Calculations on MgPb2Zn2Se5 in I-4m2 with r²SCAN yield a min. optical phonon freq. at Γ (imag. as negative) of -37.88 cm^-1.
Calculations on BiO₂Y₂ in I4/mmm, no. 139 with HSE yield a min. optical phonon freq. at Γ (imag. as negative) of 58.54 cm^-1.
With rVV10, we obtain for PtTe in R-3m a min. optical phonon freq. at Γ (imag. as negative) of 80.07 cm^-1.
With PET-MAD-S 1.6 (machine-learned potential), we obtain for ScPdAg in Cmcm (+4.5% shear strain between [010] and [100]) a min. optical phonon freq. at Γ (imag. as negative) of 59.20 cm^-1.
Calculations on ordered GaMo₀.₅W₀.₅O₄F in P-4m2, no. 115 (+1.6% uniaxial strain along [100], other dimensions held) with r²SCAN yield a min. optical phonon freq. at Γ (imag. as negative) of -48.47 cm^-1.
With rVV10, we obtain for ordered Hf₀.₈Ti₀.₂S₁.₂Se₀.₈ in P3m1, no. 156 (-0.5% uniaxial strain along [1-100]) a min. optical phonon freq. at Γ (imag. as negative) of -56.25 cm^-1.
Calculations on AsGa₂In₂N₃ in Pmm2, no. 25 (+3.6% biaxial strain in the (010) plane, other dimensions held) with r²SCAN yield a min. optical phonon freq. at Γ (imag. as negative) of 67.04 cm^-1.
With HSEsol, we obtain for CuGa4AlTe8 in P-42m a min. optical phonon freq. at Γ (imag. as negative) of 46.32 cm^-1.